Simulation summary

crystal	space group	case	method	remark	result
ZnO	-	(10-10)-oriented slab, about 11 Å thick, with Mn for the outermost Zn	GGA-PBE	-	mean distance to the closest neighbouring atom 1.965 Å; out-of-plane distance between the outermost atoms 9.551 Å; distance from a substituted site to the nearest host atom in the film 1.893 Å
NiNbO4	P2/c	(001) surface, 9.9 Å film	r²SCAN	-	mean distance to the closest neighbouring atom 1.860 Å; slab thickness d between the centres of the outermost atoms 9.523 Å; smallest interatomic separation 1.822 Å
ThCu2Si2(100) surface	#129	6.1 Å film	r²SCAN	-	mean distance to the closest neighbouring atom 2.513 Å; slab thickness d between the centres of the outermost atoms 4.398 Å; smallest interatomic separation 2.350 Å
W2Mo(010) surface	#69	11.1 Å film	GGA-PBEsol	-	mean distance to the closest neighbouring atom 2.668 Å; slab thickness d between the centres of the outermost atoms 8.752 Å; smallest interatomic separation 2.646 Å
CGeSi4(100) surface	#44	5.4 Å film	GGA-PBEsol	-	mean distance to the closest neighbouring atom 2.128 Å; slab thickness d between the centres of the outermost atoms 4.732 Å; smallest interatomic separation 1.875 Å
Mn	P4132	(001) surface, 7.4 Å film	LDA	doubtful	mean distance to the closest neighbouring atom 2.202 Å; slab thickness d between the centres of the outermost atoms 6.398 Å; smallest interatomic separation 2.106 Å
Pd2Ni3(001) surface	#12	5.5 Å film	GGA-PBE	-	mean distance to the closest neighbouring atom 2.444 Å; slab thickness d between the centres of the outermost atoms 3.938 Å; smallest interatomic separation 2.417 Å
MnFe(110) surface	#123	5.1 Å film	GGA-PBEsol	doubtful	mean distance to the closest neighbouring atom 2.393 Å; slab thickness d between the centres of the outermost atoms 3.387 Å; smallest interatomic separation 2.382 Å
AlBN2	Cm	(010) surface, 5.3 Å film	GGA-PBE	-	mean distance to the closest neighbouring atom 1.533 Å; slab thickness d between the centres of the outermost atoms 5.744 Å; smallest interatomic separation 1.343 Å
Si2GeN4	P21/m	(010) surface, 7.4 Å film	GGA-PBEsol	-	mean distance to the closest neighbouring atom 1.708 Å; slab thickness d between the centres of the outermost atoms 6.518 Å; smallest interatomic separation 1.610 Å
Nb3V2N5(010) surface	#38	7.1 Å film	GGA-PBEsol	-	mean distance to the closest neighbouring atom 2.075 Å; slab thickness d between the centres of the outermost atoms 5.581 Å; smallest interatomic separation 2.031 Å
orthorhombic SrSnO3(001) surface	#62	8.7 Å film	GGA-PBE	-	mean distance to the closest neighbouring atom 2.131 Å; slab thickness d between the centres of the outermost atoms 7.800 Å; smallest interatomic separation 1.960 Å